Calculated properties

When Pa$_{2}$As$_{3}$ (P4/nmm, No. 129) is calculated with r²SCAN, the ρ$_{calc}$ is 10.00 g/cc, the cohesive energy is 5.37 eV atom⁻¹ and the total density of states (TDOS) at E$_{F}$ is 0.763 per eV per atom. We ran r²SCAN on Be$_{2}$B$_{2}$O$_{5}$ (Imm2, No. 44) and found that its ρ$_{calc}$ is 3.13 g/cc and its cohesive energy is 6.44 eV atom⁻¹. When La$_{2}$NiFeO$_{6}$ (R$\bar{3}$, No. 148) is calculated with r²SCAN, the ρ$_{calc}$ is 6.98 g/cc, the ΔE vs. competing phases is 1 meV per atom, the cohesive energy is 6.06 eV atom⁻¹ and the total density of states (TDOS) at E$_{F}$ is 0.02 per eV per atom. When LiGe (I4$_{1}$/a, No. 88) is calculated with r²SCAN, the ρ$_{calc}$ is 3.86 g/cc, the ΔE vs. competing phases is -23 meV per atom, the cohesive energy is 3.03 eV atom⁻¹ and the total density of states (TDOS) at E$_{F}$ is 0.05 per eV per atom. Experiment gives it a density of 3.75 g/cm³. When VF3 (Cmcm) is calculated with r2SCAN+U, the ρ$_{calc}$ is 3.03 g/cc and the ΔE vs. competing phases is 6 meV per atom. As measured, VF3 (rhombohedral, R-3c) has a density of 3360 kg/m³. When TaNiOs2 (Ama2) is calculated with r²SCAN, the ρ$_{calc}$ is 18.26 g/cc, the cohesive energy is 7.41 eV atom⁻¹ and the total density of states (TDOS) at E$_{F}$ is 0.64 per eV per atom. We ran r²SCAN on CaMn$_{2}$O$_{4}$ (Fdd2, No. 43) and found that its ρ$_{calc}$ is 4.29 g/cc, its ΔE vs. competing phases is 38 meV per atom and its cohesive energy is 5.30 eV atom⁻¹. Experiment gives CaMn2O4 (marokite, Pbcm) a density of 4.64 g/cm³ (measured specific gravity). When barium platinate (C2/m) is calculated with r²SCAN, the ρ$_{calc}$ is 8.20 g/cc, the ΔE vs. competing phases is 24 meV per atom and the cohesive energy is 4.94 eV atom⁻¹.